First-principles data

[rev-vdW-DF2] SiClF3(ads) → SiF3(ads) + Cl(ads) on Si-terminated tetragonal WSi2(112): d(Si–Cl) at the transition state for the bond being cleaved = 2.23 Å, magnitude of the TS imaginary frequency with the slab atoms held fixed = 69 cm-1, net QTAIM charge on the adsorbate in the transition state = -0.40 e, ZPE(TS) − ZPE(reactant state) = -0.03 eV
[rev-vdW-DF2] dissociation of adsorbed SiCl3 into adsorbed SiCl2 and Cl on Mo/Si-terminated tetragonal MoSi2(110): d(Si–Cl) at the transition state for the bond being cleaved = 2.83 Å, magnitude of the TS imaginary frequency with the slab atoms held fixed = 74 cm-1, net QTAIM charge on the adsorbate in the transition state = -0.63 e, ZPE(TS) − ZPE(reactant state) = 0.00 eV